CaBi<sub>2</sub>SnO<sub>8</sub> (Cmmm, #65)
functional: DFT-r2SCAN
minimum tin–oxygen bond distance d<sub>min</sub>: 2.04 angstrom
minimum bismuth–oxygen bond distance d<sub>min</sub>: 2.06 angstrom
minimum calcium–oxygen bond distance d<sub>min</sub>: 2.27 angstrom

Mg<sub>8</sub>Pd<sub>2</sub>Cu (C2/m, #12)
functional: DFT-r2SCAN
minimum magnesium–copper bond distance d<sub>min</sub>: 2.67 angstrom
minimum magnesium–palladium bond distance d<sub>min</sub>: 2.67 angstrom

La4SiSbS2 (P2/m, monoclinic)
functional: r2SCAN+rVV10
minimum lanthanum–sulfur bond distance d<sub>min</sub>: 3.00 angstrom
minimum lanthanum–silicon bond distance d<sub>min</sub>: 3.05 angstrom
minimum lanthanum–antimony bond distance d<sub>min</sub>: 3.15 angstrom

Cs2KCu2F7 (I4/mmm)
functional: r2SCAN+U
minimum copper–fluorine bond distance d<sub>min</sub>: 1.89 angstrom
minimum potassium–fluorine bond distance d<sub>min</sub>: 2.83 angstrom
minimum cesium–fluorine bond distance d<sub>min</sub>: 2.98 angstrom

Ca<sub>3</sub>Ga<sub>2</sub> (C2/c, #15)
functional: DFT-r2SCAN
Ga–Ga nearest-neighbor distance: 2.53 angstrom
minimum calcium–gallium bond distance d<sub>min</sub>: 3.09 angstrom

La<sub>5</sub>Ni<sub>2</sub>Ag (I4/mcm, #140)
functional: DFT-r2SCAN
Ni–Ni nearest-neighbor distance: 2.72 angstrom
minimum lanthanum–nickel bond distance d<sub>min</sub>: 2.93 angstrom
minimum lanthanum–silver bond distance d<sub>min</sub>: 3.38 angstrom

ScZrAl<sub>2</sub> (Pmmm, #47)
functional: DFT-r2SCAN
minimum zirconium–aluminum bond distance d<sub>min</sub>: 2.99 angstrom
minimum scandium–aluminum bond distance d<sub>min</sub>: 3.00 angstrom

Ac<sub>2</sub>SF<sub>4</sub> (R-3m, #166)
functional: DFT-r2SCAN
minimum actinium–fluorine bond distance d<sub>min</sub>: 2.49 angstrom
minimum actinium–sulfur bond distance d<sub>min</sub>: 3.22 angstrom

NiRuGe (Cm)
functional: DFT-r2SCAN
minimum nickel–germanium bond distance d<sub>min</sub>: 2.39 angstrom
minimum ruthenium–germanium bond distance d<sub>min</sub>: 2.43 angstrom
Ni–Ni nearest-neighbor distance: 2.50 angstrom

SrCu6As4 (I4/mmm)
functional: DFT-r2SCAN
minimum copper–arsenic bond distance d<sub>min</sub>: 2.45 angstrom
minimum strontium–arsenic bond distance d<sub>min</sub>: 3.22 angstrom

CsMg2Zn2P3 (P-4m2)
functional: DFT-r2SCAN
minimum zinc–phosphorus bond distance d<sub>min</sub>: 2.42 angstrom
minimum magnesium–phosphorus bond distance d<sub>min</sub>: 2.49 angstrom
minimum cesium–phosphorus bond distance d<sub>min</sub>: 3.80 angstrom

TlLaBr<sub>4</sub> (C2/c, #15)
functional: r2SCAN+rVV10
minimum lanthanum–bromine bond distance d<sub>min</sub>: 2.87 angstrom
minimum thallium–bromine bond distance d<sub>min</sub>: 3.22 angstrom

ZnMn2(PO4)2 (C2/c)
functional: r2SCAN+U
minimum phosphorus–oxygen bond distance d<sub>min</sub>: 1.51 angstrom
minimum manganese–oxygen bond distance d<sub>min</sub>: 2.01 angstrom
minimum zinc–oxygen bond distance d<sub>min</sub>: 2.05 angstrom

Pd<sub>6</sub>Ag<sub>5</sub>Au (Cmmm, #65)
functional: DFT-r2SCAN
Ag–Ag nearest-neighbor distance: 2.82 angstrom
minimum silver–gold bond distance d<sub>min</sub>: 2.82 angstrom
Pd–Pd nearest-neighbor distance: 2.82 angstrom

AgNi<sub>2</sub>F<sub>6</sub> (P-1, #2)
functional: r2SCAN+U
minimum nickel–fluorine bond distance d<sub>min</sub>: 1.95 angstrom
minimum silver–fluorine bond distance d<sub>min</sub>: 2.11 angstrom

SrMn<sub>2</sub>PN<sub>2</sub> (P2<sub>1</sub>, #4)
functional: DFT-r2SCAN
minimum manganese–nitrogen bond distance d<sub>min</sub>: 1.74 angstrom
minimum manganese–phosphorus bond distance d<sub>min</sub>: 2.27 angstrom
minimum strontium–nitrogen bond distance d<sub>min</sub>: 2.63 angstrom